At the r2SCAN+U shifted to the HSE06 gap level, DyH₃NiO₇S [Pnma] (remark: 4f levels left out) shows an E_onset (direct absorption, α = 1/μm) of 5.81 eV, a calculated absorption onset relative to the band gap of 0.12 eV, an E_onset (direct absorption, α = 10/μm) of 7.17 eV, a direct-transition absorption coefficient α(589 nm) of 0.00 per μm and a theoretical maximum power conversion efficiency of a 0.5 μm thick solar cell from direct absorption of 0.0 %. According to r2SCAN shifted to the HSE06 gap, rhombohedral perovskite barium cerate has an E_onset (direct absorption, α = 1/μm) of 4.47 eV, a calculated absorption onset relative to the band gap of 0.34 eV, an E_onset (direct absorption, α = 10/μm) of 4.65 eV, a direct-transition absorption coefficient α(589 nm) of 0.00 per μm and a theoretical maximum power conversion efficiency of a 0.5 μm thick solar cell from direct absorption of 0.0 %. At the r2SCAN+rVV10 shifted to the HSE06 gap level, C₄H₁₂CuN₈ [P1̄] shows an E_onset (direct absorption, α = 1/μm) of 3.03 eV, a calculated absorption onset relative to the band gap of 0.00 eV, an E_onset (direct absorption, α = 10/μm) of 4.21 eV, a direct-transition absorption coefficient α(589 nm) of 0.00 per μm and a theoretical maximum power conversion efficiency of a 0.5 μm thick solar cell from direct absorption of 3.5 %. At the r2SCAN shifted to the HSE06 gap level, K₂O₄P [P2₁/c] shows an E_onset (direct absorption, α = 1/μm) of 6.00 eV, a calculated absorption onset relative to the band gap of 0.14 eV, an E_onset (direct absorption, α = 10/μm) of 6.83 eV, a direct-transition absorption coefficient α(589 nm) of 0.00 per μm and a theoretical maximum power conversion efficiency of a 0.5 μm thick solar cell from direct absorption of 0.0 %. According to r2SCAN+rVV10 shifted to the HSE06 gap, RbSrAsS4 [P21/m] has an E_onset (direct absorption, α = 1/μm) of 3.28 eV, a calculated absorption onset relative to the band gap of 0.17 eV, an E_onset (direct absorption, α = 10/μm) of 4.01 eV, a direct-transition absorption coefficient α(589 nm) of 0.00 per μm and a theoretical maximum power conversion efficiency of a 0.5 μm thick solar cell from direct absorption of 2.4 %. According to r2SCAN+rVV10 shifted to the HSE06 gap, C₃H₈MgN₂O₆ [P2₁2₁2₁] has an E_onset (direct absorption, α = 1/μm) of 6.93 eV, a calculated absorption onset relative to the band gap of 0.11 eV, an E_onset (direct absorption, α = 10/μm) of 7.26 eV, a direct-transition absorption coefficient α(589 nm) of 0.00 per μm and a theoretical maximum power conversion efficiency of a 0.5 μm thick solar cell from direct absorption of 0.0 %. According to r2SCAN+U shifted to the HSE06 gap, KO₁₂P₃U₂ [R3̄c] has an E_onset (direct absorption, α = 1/μm) of 3.62 eV, a calculated absorption onset relative to the band gap of 0.31 eV, an E_onset (direct absorption, α = 10/μm) of 6.05 eV, a direct-transition absorption coefficient α(589 nm) of 0.00 per μm and a theoretical maximum power conversion efficiency of a 0.5 μm thick solar cell from direct absorption of 0.9 %. At the r2SCAN+rVV10 shifted to the HSE06 gap level, Cl₁₂NP₂Ta [C2/c] shows an E_onset (direct absorption, α = 1/μm) of 4.33 eV, a calculated absorption onset relative to the band gap of 0.16 eV, an E_onset (direct absorption, α = 10/μm) of 4.63 eV, a direct-transition absorption coefficient α(589 nm) of 0.00 per μm and a theoretical maximum power conversion efficiency of a 0.5 μm thick solar cell from direct absorption of 0.0 %. At the r2SCAN+U+rVV10 shifted to the HSE06 gap level, Cl₄Fr₂Mn [I4/mmm] shows an E_onset (direct absorption, α = 1/μm) of 5.59 eV, a calculated absorption onset relative to the band gap of 0.42 eV, an E_onset (direct absorption, α = 10/μm) of 6.12 eV, a direct-transition absorption coefficient α(589 nm) of 0.00 per μm and a theoretical maximum power conversion efficiency of a 0.5 μm thick solar cell from direct absorption of 0.0 %. According to r2SCAN+rVV10 shifted to the HSE06 gap, Cl₄CsNaZn [P2₁/m] has an E_onset (direct absorption, α = 1/μm) of 6.06 eV, a calculated absorption onset relative to the band gap of 0.08 eV, an E_onset (direct absorption, α = 10/μm) of 6.83 eV, a direct-transition absorption coefficient α(589 nm) of 0.00 per μm and a theoretical maximum power conversion efficiency of a 0.5 μm thick solar cell from direct absorption of 0.0 %. According to r2SCAN+rVV10 shifted to the HSE06 gap, KH2SI [Pmma] has an E_onset (direct absorption, α = 1/μm) of 5.04 eV, a calculated absorption onset relative to the band gap of 0.07 eV, an E_onset (direct absorption, α = 10/μm) of 5.68 eV, a direct-transition absorption coefficient α(589 nm) of 0.00 per μm and a theoretical maximum power conversion efficiency of a 0.5 μm thick solar cell from direct absorption of 0.0 %. At the r2SCAN+rVV10 shifted to the HSE06 gap level, CaCl₂·4H₂O [P2₁/c] shows an E_onset (direct absorption, α = 1/μm) of 7.11 eV, a calculated absorption onset relative to the band gap of 0.17 eV, an E_onset (direct absorption, α = 10/μm) of 7.70 eV, a direct-transition absorption coefficient α(589 nm) of 0.00 per μm and a theoretical maximum power conversion efficiency of a 0.5 μm thick solar cell from direct absorption of 0.0 %. At the r2SCAN+U shifted to the HSE06 gap level, Cs2TlVOF5 [I4mm] shows an E_onset (direct absorption, α = 1/μm) of 5.62 eV, a calculated absorption onset relative to the band gap of 1.43 eV, an E_onset (direct absorption, α = 10/μm) of 6.62 eV, a direct-transition absorption coefficient α(589 nm) of 0.00 per μm and a theoretical maximum power conversion efficiency of a 0.5 μm thick solar cell from direct absorption of 0.0 %. At the r2SCAN+U+rVV10 shifted to the HSE06 gap level, vanadium(II) bromide (VBr₂) [R3̄m] shows an E_onset (direct absorption, α = 1/μm) of 4.18 eV, a calculated absorption onset relative to the band gap of 0.17 eV, an E_onset (direct absorption, α = 10/μm) of 5.38 eV, a direct-transition absorption coefficient α(589 nm) of 0.00 per μm and a theoretical maximum power conversion efficiency of a 0.5 μm thick solar cell from direct absorption of 0.0 %. According to r2SCAN shifted to the HSE06 gap, Ba₃F₁₆Mg₄Sr [Cm] has an E_onset (direct absorption, α = 1/μm) of 9.28 eV, a calculated absorption onset relative to the band gap of 0.16 eV, an E_onset (direct absorption, α = 10/μm) of 9.95 eV, a direct-transition absorption coefficient α(589 nm) of 0.00 per μm and a theoretical maximum power conversion efficiency of a 0.5 μm thick solar cell from direct absorption of 0.0 %. According to r2SCAN+rVV10 shifted to the HSE06 gap, C14H8Br2F2O2 [P21/c] has an E_onset (direct absorption, α = 1/μm) of 4.88 eV, a calculated absorption onset relative to the band gap of 0.00 eV, an E_onset (direct absorption, α = 10/μm) of 5.06 eV, a direct-transition absorption coefficient α(589 nm) of 0.00 per μm and a theoretical maximum power conversion efficiency of a 0.5 μm thick solar cell from direct absorption of 0.0 %. At the r2SCAN shifted to the HSE06 gap level, BaNdNpO₆ [P3̄1c] (remark: 4f levels left out) shows an E_onset (direct absorption, α = 1/μm) of 3.35 eV, a calculated absorption onset relative to the band gap of 0.14 eV, an E_onset (direct absorption, α = 10/μm) of 4.27 eV, a direct-transition absorption coefficient α(589 nm) of 0.00 per μm and a theoretical maximum power conversion efficiency of a 0.5 μm thick solar cell from direct absorption of 1.7 %. According to r2SCAN+rVV10 shifted to the HSE06 gap, Cl₆HfKLi [P3̄1c] has an E_onset (direct absorption, α = 1/μm) of 5.79 eV, a calculated absorption onset relative to the band gap of 0.01 eV, an E_onset (direct absorption, α = 10/μm) of 5.82 eV, a direct-transition absorption coefficient α(589 nm) of 0.00 per μm and a theoretical maximum power conversion efficiency of a 0.5 μm thick solar cell from direct absorption of 0.0 %. According to r2SCAN+rVV10 shifted to the HSE06 gap, Cs₂I₃Rb [P3̄m1] has an E_onset (direct absorption, α = 1/μm) of 4.97 eV, a calculated absorption onset relative to the band gap of 0.02 eV, an E_onset (direct absorption, α = 10/μm) of 5.46 eV, a direct-transition absorption coefficient α(589 nm) of 0.00 per μm and a theoretical maximum power conversion efficiency of a 0.5 μm thick solar cell from direct absorption of 0.0 %. According to r2SCAN shifted to the HSE06 gap, Al₂KO₆P [C2/c] has an E_onset (direct absorption, α = 1/μm) of 6.87 eV, a calculated absorption onset relative to the band gap of 0.36 eV, an E_onset (direct absorption, α = 10/μm) of 8.69 eV, a direct-transition absorption coefficient α(589 nm) of 0.00 per μm and a theoretical maximum power conversion efficiency of a 0.5 μm thick solar cell from direct absorption of 0.0 %. According to r2SCAN shifted to the HSE06 gap, BaTh(PO4)2 [C2] has an E_onset (direct absorption, α = 1/μm) of 7.26 eV, a calculated absorption onset relative to the band gap of 0.12 eV, an E_onset (direct absorption, α = 10/μm) of 7.52 eV, a direct-transition absorption coefficient α(589 nm) of 0.00 per μm and a theoretical maximum power conversion efficiency of a 0.5 μm thick solar cell from direct absorption of 0.0 %. According to r2SCAN+U shifted to the HSE06 gap, YNMO (Y₂NiMnO₆) [C2/m] has an E_onset (direct absorption, α = 1/μm) of 3.23 eV, a calculated absorption onset relative to the band gap of 0.47 eV, an E_onset (direct absorption, α = 10/μm) of 3.41 eV, a direct-transition absorption coefficient α(589 nm) of 0.00 per μm and a theoretical maximum power conversion efficiency of a 0.5 μm thick solar cell from direct absorption of 2.3 %. According to r2SCAN shifted to the HSE06 gap, HoTmO2(CN2) [P3m1] (remark: 4f levels left out) has an E_onset (direct absorption, α = 1/μm) of 6.09 eV, a calculated absorption onset relative to the band gap of 0.85 eV, an E_onset (direct absorption, α = 10/μm) of 6.44 eV, a direct-transition absorption coefficient α(589 nm) of 0.00 per μm and a theoretical maximum power conversion efficiency of a 0.5 μm thick solar cell from direct absorption of 0.0 %. At the r2SCAN shifted to the HSE06 gap level, MnAl2SeS3 [P1] shows an E_onset (direct absorption, α = 1/μm) of 3.80 eV, a calculated absorption onset relative to the band gap of 0.13 eV, an E_onset (direct absorption, α = 10/μm) of 4.37 eV, a direct-transition absorption coefficient α(589 nm) of 0.00 per μm and a theoretical maximum power conversion efficiency of a 0.5 μm thick solar cell from direct absorption of 0.3 %. At the r2SCAN+rVV10 shifted to the HSE06 gap level, BrCl₄Rb [P1̄] shows an E_onset (direct absorption, α = 1/μm) of 3.21 eV, a calculated absorption onset relative to the band gap of 0.15 eV, an E_onset (direct absorption, α = 10/μm) of 3.36 eV, a direct-transition absorption coefficient α(589 nm) of 0.00 per μm and a theoretical maximum power conversion efficiency of a 0.5 μm thick solar cell from direct absorption of 2.9 %. According to r2SCAN+rVV10 shifted to the HSE06 gap, C₆H₁₅N₃O₇ [P2₁] has an E_onset (direct absorption, α = 1/μm) of 5.81 eV, a calculated absorption onset relative to the band gap of 0.09 eV, an E_onset (direct absorption, α = 10/μm) of 7.10 eV, a direct-transition absorption coefficient α(589 nm) of 0.00 per μm and a theoretical maximum power conversion efficiency of a 0.5 μm thick solar cell from direct absorption of 0.0 %. According to r2SCAN shifted to the HSE06 gap, LiSeF5 [Cc] has an E_onset (direct absorption, α = 1/μm) of 7.21 eV, a calculated absorption onset relative to the band gap of 0.05 eV, an E_onset (direct absorption, α = 10/μm) of 7.25 eV, a direct-transition absorption coefficient α(589 nm) of 0.00 per μm and a theoretical maximum power conversion efficiency of a 0.5 μm thick solar cell from direct absorption of 0.0 %. At the r2SCAN shifted to the HSE06 gap level, Ba₄O₁₅PtSm₄Zn₃ [P6₃mc] (remark: 4f levels left out) shows an E_onset (direct absorption, α = 1/μm) of 4.37 eV, a calculated absorption onset relative to the band gap of 0.08 eV, an E_onset (direct absorption, α = 10/μm) of 5.03 eV, a direct-transition absorption coefficient α(589 nm) of 0.00 per μm and a theoretical maximum power conversion efficiency of a 0.5 μm thick solar cell from direct absorption of 0.0 %. At the r2SCAN shifted to the HSE06 gap + spin-orbit coupling level, Tl₂Zn(H₂P₂O₇)₂·2H₂O [P1̄] shows an E_onset (direct absorption, α = 1/μm) of 6.10 eV, a calculated absorption onset relative to the band gap of 0.06 eV, an E_onset (direct absorption, α = 10/μm) of 6.16 eV, a direct-transition absorption coefficient α(589 nm) of 0.00 per μm and a theoretical maximum power conversion efficiency of a 0.5 μm thick solar cell from direct absorption of 0.0 %. At the r2SCAN+rVV10 shifted to the HSE06 gap level, Cl₅IRb₆ [C2/m] shows an E_onset (direct absorption, α = 1/μm) of 5.54 eV, a calculated absorption onset relative to the band gap of 0.07 eV, an E_onset (direct absorption, α = 10/μm) of 6.56 eV, a direct-transition absorption coefficient α(589 nm) of 0.00 per μm and a theoretical maximum power conversion efficiency of a 0.5 μm thick solar cell from direct absorption of 0.0 %. At the r2SCAN+rVV10 shifted to the HSE06 gap level, K₃La₂Se₆Y [C2/m] shows an E_onset (direct absorption, α = 1/μm) of 3.38 eV, a calculated absorption onset relative to the band gap of 0.46 eV, an E_onset (direct absorption, α = 10/μm) of 3.52 eV, a direct-transition absorption coefficient α(589 nm) of 0.00 per μm and a theoretical maximum power conversion efficiency of a 0.5 μm thick solar cell from direct absorption of 1.6 %. At the r2SCAN shifted to the HSE06 gap level, AsBaF₆Na [P312] shows an E_onset (direct absorption, α = 1/μm) of 5.94 eV, a calculated absorption onset relative to the band gap of 0.03 eV, an E_onset (direct absorption, α = 10/μm) of 6.16 eV, a direct-transition absorption coefficient α(589 nm) of 0.00 per μm and a theoretical maximum power conversion efficiency of a 0.5 μm thick solar cell from direct absorption of 0.0 %.